With r²SCAN, we obtain for thorium dioxide (ThO2) in Fm-3m (+5.4% [001]/[110] shear strain) a lowest optical phonon at the zone centre (negative if imaginary) of 252.2 cm⁻¹.